Simulation summary

Within HSE, Cd2Se7O16 (space group P1) (temperature: 300) is found to have a lattice thermal conductivity along c at 300 K by the Boltzmann equation in HSE06 of 0.58 W/(m K).